First-principles data

Within HSE06 + SOC, electrons in W2MoSe4S2 [P3m1] is found to have a Seebeck coefficient at 900 K (doping 1e+18 per cm³) of -477 μV/K, a Seebeck coefficient at 900 K (doping 1e+19 per cm³) of -354 μV/K, a Seebeck coefficient at 900 K (doping 1e+20 per cm³) of -163 μV/K and a Seebeck coefficient at 900 K (doping 1e+21 per cm³) of -76 μV/K.

Valence-band holes in Zn2CaF6 [C2/m] was studied in HSE06 + SOC, where its Seebeck coefficient at 900 K (doping 1e+18 per cm³) equals 851 μV/K, its Seebeck coefficient at 900 K (doping 1e+19 per cm³) equals 653 μV/K, its Seebeck coefficient at 900 K (doping 1e+20 per cm³) equals 455 μV/K and its Seebeck coefficient at 900 K (doping 1e+21 per cm³) equals 258 μV/K.

Electrons in Sr2SnBiP [P21/m] was studied in HSE06 + SOC, where its Seebeck coefficient at 900 K (doping 1e+18 per cm³) equals -236 μV/K, its Seebeck coefficient at 900 K (doping 1e+19 per cm³) equals -249 μV/K and its Seebeck coefficient at 900 K (doping 1e+20 per cm³) equals -128 μV/K.

Electrons in Hg2Cd3SeS4 [I-4m2] was studied in HSE06 + SOC, where its Seebeck coefficient at 900 K (doping 1e+18 per cm³) equals -369 μV/K, its Seebeck coefficient at 900 K (doping 1e+19 per cm³) equals -186 μV/K and its Seebeck coefficient at 900 K (doping 1e+20 per cm³) equals -62 μV/K.

Within HSE, electrons in DyP [Fm-3m] is found to have a Seebeck coefficient at 900 K (doping 1e+18 per cm³) of -13 μV/K, a Seebeck coefficient at 900 K (doping 1e+19 per cm³) of -14 μV/K, a Seebeck coefficient at 900 K (doping 1e+20 per cm³) of -18 μV/K and a Seebeck coefficient at 900 K (doping 1e+21 per cm³) of -41 μV/K.

Within r2SCAN + SOC, valence-band holes in t-HfO2 is found to have a Seebeck coefficient at 900 K (doping 1e+18 per cm³) of 916 μV/K, a Seebeck coefficient at 900 K (doping 1e+19 per cm³) of 718 μV/K, a Seebeck coefficient at 900 K (doping 1e+20 per cm³) of 519 μV/K and a Seebeck coefficient at 900 K (doping 1e+21 per cm³) of 322 μV/K.

CB electrons in LaAlB2O6 [R-3] was studied in r2SCAN + SOC (remark: The electrons are so heavy that they may hop rather than move in bands, which the calculation assumes), where its Seebeck coefficient at 900 K (doping 1e+18 per cm³) equals -831 μV/K, its Seebeck coefficient at 900 K (doping 1e+19 per cm³) equals -632 μV/K, its Seebeck coefficient at 900 K (doping 1e+20 per cm³) equals -434 μV/K and its Seebeck coefficient at 900 K (doping 1e+21 per cm³) equals -235 μV/K.

CB electrons in KNO3-IV was studied in r2SCAN + SOC (remark: The electrons are so heavy that they may hop rather than move in bands, which the calculation assumes), where its Seebeck coefficient at 900 K (doping 1e+18 per cm³) equals -823 μV/K, its Seebeck coefficient at 900 K (doping 1e+19 per cm³) equals -625 μV/K, its Seebeck coefficient at 900 K (doping 1e+20 per cm³) equals -426 μV/K and its Seebeck coefficient at 900 K (doping 1e+21 per cm³) equals -225 μV/K.

Within r2SCAN + SOC, CB electrons in CuTmGe [P6_3/mmc] (remark: The undoped crystal's own electrons and holes change the coefficient by 10 μV/K or more up to 10²¹ per cm³ at 300 K, up to 10²¹ at 600 K and up to 10²¹ at 900 K, and the second set's often at heavier doping and lower temperature too. Those values hang on the overlap, and on giving electrons and holes the same relaxation time. r2SCAN can close a real gap. In the DFT code and without spin-orbit coupling, HSE06 gives these bands no gap) is found to have a Seebeck coefficient at 900 K (doping 1e+18 per cm³) of -32 μV/K, a Seebeck coefficient at 900 K (doping 1e+19 per cm³) of -32 μV/K, a Seebeck coefficient at 900 K (doping 1e+20 per cm³) of -33 μV/K and a Seebeck coefficient at 900 K (doping 1e+21 per cm³) of -38 μV/K.

Within r2SCAN + SOC, valence-band holes in LiH2PO4 [Pna2_1] (remark: The holes are so heavy that they may hop rather than move in bands, which the calculation assumes) is found to have a Seebeck coefficient at 900 K (doping 1e+18 per cm³) of 835 μV/K, a Seebeck coefficient at 900 K (doping 1e+19 per cm³) of 637 μV/K, a Seebeck coefficient at 900 K (doping 1e+20 per cm³) of 438 μV/K and a Seebeck coefficient at 900 K (doping 1e+21 per cm³) of 236 μV/K.

Electrons in Mg3V2O8 [R-3m] was studied in HSE06 + SOC (remark: The electrons are so heavy that they may hop rather than move in bands, which the calculation assumes), where its Seebeck coefficient at 900 K (doping 1e+18 per cm³) equals -899 μV/K, its Seebeck coefficient at 900 K (doping 1e+19 per cm³) equals -701 μV/K, its Seebeck coefficient at 900 K (doping 1e+20 per cm³) equals -502 μV/K and its Seebeck coefficient at 900 K (doping 1e+21 per cm³) equals -303 μV/K.

CB electrons in Mg3SnC4O12 [R32] was studied in HSE06 + SOC, where its Seebeck coefficient at 900 K (doping 1e+18 per cm³) equals -750 μV/K, its Seebeck coefficient at 900 K (doping 1e+19 per cm³) equals -551 μV/K, its Seebeck coefficient at 900 K (doping 1e+20 per cm³) equals -354 μV/K and its Seebeck coefficient at 900 K (doping 1e+21 per cm³) equals -166 μV/K.

CB electrons in Bi2La4O9 [P1] was studied in HSE06 + SOC, where its Seebeck coefficient at 900 K (doping 1e+18 per cm³) equals -696 μV/K, its Seebeck coefficient at 900 K (doping 1e+19 per cm³) equals -498 μV/K, its Seebeck coefficient at 900 K (doping 1e+20 per cm³) equals -302 μV/K and its Seebeck coefficient at 900 K (doping 1e+21 per cm³) equals -121 μV/K.

CB electrons in RbC4N5 [P2_1/c] was studied in r2SCAN + SOC (remark: The electrons are so heavy that they may hop rather than move in bands, which the calculation assumes), where its Seebeck coefficient at 900 K (doping 1e+18 per cm³) equals -760 μV/K, its Seebeck coefficient at 900 K (doping 1e+19 per cm³) equals -561 μV/K, its Seebeck coefficient at 900 K (doping 1e+20 per cm³) equals -362 μV/K and its Seebeck coefficient at 900 K (doping 1e+21 per cm³) equals -159 μV/K.

Within r2SCAN + SOC, CB electrons in TaCu2AgS4 [P-42m] is found to have a Seebeck coefficient at 900 K (doping 1e+18 per cm³) of -734 μV/K, a Seebeck coefficient at 900 K (doping 1e+19 per cm³) of -536 μV/K, a Seebeck coefficient at 900 K (doping 1e+20 per cm³) of -340 μV/K and a Seebeck coefficient at 900 K (doping 1e+21 per cm³) of -157 μV/K.

CB electrons in NbTe4 [P4/mcc] was studied in r2SCAN + SOC (remark: The undoped crystal's own electrons and holes change the coefficient by 10 μV/K or more up to 10²¹ per cm³ at 300 K, up to 10²¹ at 600 K and up to 10²¹ at 900 K, and the second set's often at heavier doping and lower temperature too. Those values hang on the overlap, and on giving electrons and holes the same relaxation time. r2SCAN can close a real gap. HSE06 gives these bands no gap), where its Seebeck coefficient at 900 K (doping 1e+18 per cm³) equals -20 μV/K, its Seebeck coefficient at 900 K (doping 1e+19 per cm³) equals -20 μV/K, its Seebeck coefficient at 900 K (doping 1e+20 per cm³) equals -19 μV/K and its Seebeck coefficient at 900 K (doping 1e+21 per cm³) equals -11 μV/K.

Within HSE06 + SOC, valence-band holes in Ba6Te5Se [C2/m] is found to have a Seebeck coefficient at 900 K (doping 1e+18 per cm³) of 646 μV/K, a Seebeck coefficient at 900 K (doping 1e+19 per cm³) of 448 μV/K, a Seebeck coefficient at 900 K (doping 1e+20 per cm³) of 256 μV/K and a Seebeck coefficient at 900 K (doping 1e+21 per cm³) of 99 μV/K.

Valence-band holes in Bi2Sb2S3 [R-3m] was studied in r2SCAN + SOC (remark: The undoped crystal's own electrons and holes change the coefficient by 10 μV/K or more up to 10¹⁸ per cm³ at 300 K, up to 10²⁰ at 600 K and up to 10²⁰ at 900 K, and the second set's often at heavier doping and lower temperature too. Those values, of which some even have their sign reversed, hang on the gap, and on giving electrons and holes the same relaxation time. r2SCAN usually makes a gap too narrow. HSE06 gives these bands a gap of 0.20 eV), where its Seebeck coefficient at 900 K (doping 1e+18 per cm³) equals -36 μV/K, its Seebeck coefficient at 900 K (doping 1e+19 per cm³) equals -16 μV/K, its Seebeck coefficient at 900 K (doping 1e+20 per cm³) equals 118 μV/K and its Seebeck coefficient at 900 K (doping 1e+21 per cm³) equals 70 μV/K.

Within r2SCAN + SOC, holes in rock-salt SrSe [Fm-3m] is found to have a Seebeck coefficient at 900 K (doping 1e+18 per cm³) of 665 μV/K, a Seebeck coefficient at 900 K (doping 1e+19 per cm³) of 468 μV/K, a Seebeck coefficient at 900 K (doping 1e+20 per cm³) of 276 μV/K and a Seebeck coefficient at 900 K (doping 1e+21 per cm³) of 126 μV/K.

Electrons in ZnGaAlSe4 [I-4] was studied in HSE06 + SOC, where its Seebeck coefficient at 900 K (doping 1e+18 per cm³) equals -439 μV/K, its Seebeck coefficient at 900 K (doping 1e+19 per cm³) equals -250 μV/K and its Seebeck coefficient at 900 K (doping 1e+20 per cm³) equals -122 μV/K.

Valence-band holes in BiTeS [C2/m] was studied in r2SCAN + SOC (remark: The undoped crystal's own electrons and holes change the coefficient by 10 μV/K or more up to 10²⁰ per cm³ at 300 K, up to 10²⁰ at 600 K and up to 10²¹ at 900 K, and the second set's often at heavier doping and lower temperature too. Those values, of which some even have their sign reversed, hang on the overlap, and on giving electrons and holes the same relaxation time. r2SCAN can close a real gap. HSE06 gives these bands no gap), where its Seebeck coefficient at 900 K (doping 1e+18 per cm³) equals -116 μV/K, its Seebeck coefficient at 900 K (doping 1e+19 per cm³) equals -116 μV/K, its Seebeck coefficient at 900 K (doping 1e+20 per cm³) equals -105 μV/K and its Seebeck coefficient at 900 K (doping 1e+21 per cm³) equals 42 μV/K.

CB electrons in Sn3MgCu2S8 [R-3m] was studied in HSE06 + SOC, where its Seebeck coefficient at 900 K (doping 1e+18 per cm³) equals -628 μV/K, its Seebeck coefficient at 900 K (doping 1e+19 per cm³) equals -432 μV/K, its Seebeck coefficient at 900 K (doping 1e+20 per cm³) equals -241 μV/K and its Seebeck coefficient at 900 K (doping 1e+21 per cm³) equals -84 μV/K.

Within HSE06 + SOC, valence-band holes in Mg2Si [Fm-3m] is found to have a Seebeck coefficient at 900 K (doping 1e+18 per cm³) of 26 μV/K, a Seebeck coefficient at 900 K (doping 1e+19 per cm³) of 336 μV/K, a Seebeck coefficient at 900 K (doping 1e+20 per cm³) of 298 μV/K and a Seebeck coefficient at 900 K (doping 1e+21 per cm³) of 122 μV/K.

Within r2SCAN + SOC, valence-band holes in InHg2AgSe4 [Cm] (remark: The undoped crystal's own electrons and holes change the coefficient by 10 μV/K or more up to 10¹⁹ per cm³ at 300 K, up to 10²⁰ at 600 K and up to 10²⁰ at 900 K, and the second set's often at heavier doping and lower temperature too. Those values, of which some even have their sign reversed, hang on the gap, and on giving electrons and holes the same relaxation time. r2SCAN usually makes a gap too narrow. HSE06 gives these bands a gap of 0.23 eV) is found to have a Seebeck coefficient at 900 K (doping 1e+18 per cm³) of -40 μV/K, a Seebeck coefficient at 900 K (doping 1e+19 per cm³) of -22 μV/K, a Seebeck coefficient at 900 K (doping 1e+20 per cm³) of 119 μV/K and a Seebeck coefficient at 900 K (doping 1e+21 per cm³) of 92 μV/K.